Calculated properties

triclinic GaAl5As4Sb2 [P1], +2% biaxial (100) strain at constant perpendicular cell length; GGA-PBE; mean nearest-neighbour distance: 2.543 Å; smallest first-neighbour distance of arsenic: 2.511 Å; longest As bond length in the first coordination shell: 2.573 Å
orthorhombic TlCl [Cmcm], +1% biaxial (100) strain at constant perpendicular cell length; GGA-PBEsol; mean nearest-neighbour distance: 2.956 Å; smallest first-neighbour distance of thallium: 2.956 Å; longest Tl bond length in the first coordination shell: 3.697 Å
orthorhombic TiHf2CN2 [Imm2], at the lattice parameters of Hf2ZrCN2; r²SCAN; mean nearest-neighbour distance: 2.256 Å; Ti-site bond length averaged over the 6 nearest neighbours: 2.288 Å
rhombohedral Au2Sr3 [R-3], shear strain of +1.12% between the [0001] and [11-20] directions; GGA-PBE; mean nearest-neighbour distance: 3.225 Å; smallest first-neighbour distance of gold: 3.195 Å; longest Au bond length in the first coordination shell: 3.672 Å
GaTe, sheet; GGA-PBEsol; mean nearest-neighbour distance: 2.544 Å; distance between the outermost atomic planes: 4.972 Å; unit-cell edge length a: 4.051 Å; Te-site bond length averaged over the 3 nearest neighbours: 2.663 Å
VS2, two-dimensional structure, biaxially strained in plane by +1.6%; GGA-PBEsol; mean nearest-neighbour distance: 2.341 Å; distance between the outermost atomic planes: 2.912 Å; smallest first-neighbour distance of vanadium: 2.341 Å; longest V bond length in the first coordination shell: 2.341 Å
tetragonal Al11W2Ti3 [P4mm], uniaxial strain ∥ [110]: -2.4%, transverse dimensions constant; GGA-PBEsol; mean nearest-neighbour distance: 2.652 Å; smallest first-neighbour distance of aluminum: 2.651 Å; longest Al bond length in the first coordination shell: 2.860 Å
trigonal ScSrGeH [P3m1], at the lattice parameters of SrAlGeH; GGA-PBEsol; mean nearest-neighbour distance: 2.253 Å; average distance from the Sc site to the atoms in its nearest-neighbour shell: 2.030 Å
Nb2CS2, two-dimensional structure, +1% uniaxial strain along the shortest lattice vector; LDA; mean nearest-neighbour distance: 2.309 Å; distance between the outermost atomic planes: 5.603 Å; smallest first-neighbour distance of sulfur: 2.473 Å; longest S bond length in the first coordination shell: 2.477 Å; in-plane transverse strain: -0.231 %
tetragonal Hf2TaBa3O9 [P4/mmm], at the lattice parameters of Ba3TaTi2O9; GGA-PBE; mean nearest-neighbour distance: 2.199 Å; Hf-site bond length averaged over the 6 nearest neighbours: 2.045 Å
rhombohedral Pb4SSe3 [R-3m], uniaxial strain ∥ [11-20]: +2%, transverse dimensions constant; GGA-PBEsol; mean nearest-neighbour distance: 3.014 Å; smallest first-neighbour distance of sulfur: 2.963 Å; longest S bond length in the first coordination shell: 3.002 Å
SrBaRhO4 [I4mm], on the lattice of SrPbRhO4; GGA-PBEsol; mean nearest-neighbour distance: 2.106 Å; Ba-site bond length averaged over the 9 nearest neighbours: 2.722 Å
orthorhombic NiGe, -3.6% biaxial (001) strain at constant perpendicular cell length; GGA-PBEsol; mean nearest-neighbour distance: 2.279 Å; smallest first-neighbour distance of nickel: 2.279 Å; longest Ni bond length in the first coordination shell: 2.729 Å
orthorhombic MoHfSi4 [Cmme], at the lattice parameters of WMoSi4; r²SCAN; mean nearest-neighbour distance: 2.524 Å; Hf-site bond length averaged over the 10 nearest neighbours: 2.654 Å
orthorhombic AgMo [Cmmm], +1.6% biaxial (001) strain at constant perpendicular cell length; GGA-PBEsol; mean nearest-neighbour distance: 2.674 Å; smallest first-neighbour distance of molybdenum: 2.674 Å; longest Mo bond length in the first coordination shell: 3.457 Å
cubic GaN [Fm-3m], at the lattice parameters of ScN; r²SCAN; mean nearest-neighbour distance: 2.255 Å; Ga-site bond length averaged over the 6 nearest neighbours: 2.255 Å
orthorhombic ZrAl2SrO6 [Imm2], +1.6% biaxial (001) strain at constant perpendicular cell length; GGA-PBE; mean nearest-neighbour distance: 1.988 Å; smallest first-neighbour distance of aluminum: 1.864 Å; longest Al bond length in the first coordination shell: 2.124 Å
ScAgS2 [R3m], +4.5% shear strain between [0001] and [11-20]; GGA-PBEsol; mean nearest-neighbour distance: 2.482 Å; smallest first-neighbour distance of scandium: 2.525 Å; longest Sc bond length in the first coordination shell: 2.623 Å
monoclinic HfGe2TiO8 [C2/m], +2% biaxial (010) strain at constant perpendicular cell length; r²SCAN; mean nearest-neighbour distance: 1.945 Å; smallest first-neighbour distance of titanium: 1.942 Å; longest Ti bond length in the first coordination shell: 2.079 Å
monoclinic ZrCl4 [P2/c]; PBE+D3(BJ) (remark: doubtful); mean nearest-neighbour distance: 2.392 Å
tetragonal WO3 [P4/ncc]; GGA-PBE (remark: doubtful); mean nearest-neighbour distance: 1.842 Å
tetragonal GaInN2 [P-4m2], uniaxial strain ∥ [001]: +4.5%, transverse dimensions constant; GGA-PBEsol; mean nearest-neighbour distance: 2.045 Å; smallest first-neighbour distance of gallium: 2.002 Å; longest Ga bond length in the first coordination shell: 2.002 Å
As2S3, two-dimensional structure; GGA-PBEsol; mean nearest-neighbour distance: 2.264 Å; distance between the outermost atomic planes: 4.889 Å; unit-cell edge length a: 5.318 Å; cell parameter along the b axis: 8.124 Å; S-site bond length averaged over the 2 nearest neighbours: 2.281 Å
tetragonal NiPdFe6 [P4/mmm], -4.5% biaxial (001) strain at constant perpendicular cell length; GGA-PBEsol; mean nearest-neighbour distance: 2.394 Å; smallest first-neighbour distance of palladium: 2.477 Å; longest Pd bond length in the first coordination shell: 3.106 Å
Ru3O4 [I41/amd], on the lattice of Fe3O4; GGA-PBEsol; mean nearest-neighbour distance: 1.942 Å; average distance from the Ru site to the atoms in its nearest-neighbour shell: 1.978 Å
monoclinic Cd4S3Se [C2/m], -1.5% biaxial (001) strain at constant perpendicular cell length; r²SCAN; mean nearest-neighbour distance: 2.699 Å; smallest first-neighbour distance of selenium: 2.777 Å; longest Se bond length in the first coordination shell: 2.793 Å
orthorhombic NiPtW [Imm2], shear strain of +1.2% between the [001] and [100] directions; GGA-PBEsol; mean nearest-neighbour distance: 2.622 Å; smallest first-neighbour distance of platinum: 2.617 Å; longest Pt bond length in the first coordination shell: 2.715 Å
trigonal Mo2Se3Te [P3m1], +2.4% biaxial (0001) strain at constant perpendicular cell length; PBE+D3(BJ); mean nearest-neighbour distance: 2.580 Å; smallest first-neighbour distance of tellurium: 2.715 Å; longest Te bond length in the first coordination shell: 2.715 Å
tetragonal Ti2PbCaO6 [P4mm], uniaxial strain ∥ [110]: +2.4%, transverse dimensions constant; GGA-PBEsol; mean nearest-neighbour distance: 2.001 Å; smallest first-neighbour distance of lead: 2.555 Å; longest Pb bond length in the first coordination shell: 2.819 Å
InFeO2Cl2, two-dimensional structure; GGA-PBEsol; mean nearest-neighbour distance: 2.181 Å; distance between the outermost atomic planes: 5.443 Å; unit-cell edge length a: 3.399 Å; cell parameter along the b axis: 3.927 Å; In-site bond length averaged over the 4 nearest neighbours: 2.158 Å
orthorhombic GaAlMg14 [Amm2], shear strain of +4.5% between the [100] and [001] directions; GGA-PBEsol; mean nearest-neighbour distance: 3.024 Å; smallest first-neighbour distance of gallium: 2.981 Å; longest Ga bond length in the first coordination shell: 3.176 Å
monoclinic SnSi7 [Pm], +1.5% biaxial (100) strain at constant perpendicular cell length; GGA-PBE; mean nearest-neighbour distance: 2.412 Å; smallest first-neighbour distance of silicon: 2.347 Å; longest Si bond length in the first coordination shell: 2.607 Å